W3Te5S (Cm) by MACE-MPA-0 (machine-learned potential) (remark: doubtful: it includes the strain energy of another functional's geometry) -> mixing energy relative to WS2 and WTe2 in the R3m structure 44.25 meV/atom